DFT results

With MACE-MPA-0 (machine-learned potential), we obtain for LiMnPO₄ [R3̄] (remark: not the ground state) an energy relative to the Pnma structure of 78.54 meV/atom.

With DFT-LDA, we obtain for the potassium tantalum oxide KTaO₃ [Cmcm] an energy relative to the Pnma structure of 62.54 meV/atom.

Calculations on the tin sulfide SnS [P6₃mc] with DFT-LDA (remark: doubtful: it includes the strain energy of another functional's geometry) yield an energy relative to the Pnma structure of 212.9 meV/atom.

With r²SCAN, we obtain for CaCo2O4 [Cmcm] an energy relative to the Pnma structure of 119.7 meV/atom.

With PBE+D4, we obtain for Mg₂SiO₄ [P3̄m1] (started as C2/m) (remark: doubtful: it includes the strain energy of another functional's geometry) an energy relative to the Pnma structure of 274.2 meV/atom.

Calculations on IrSi [P63mc] with r²SCAN (remark: doubtful: it includes the strain energy of another functional's geometry) yield an energy relative to the Pnma structure of 567.2 meV/atom.

Calculations on SnSe [F-43m] with MACE-MPA-0 (machine-learned potential) (remark: doubtful: it includes the strain energy of another functional's geometry) yield an energy relative to the Pnma structure of 233.8 meV/atom.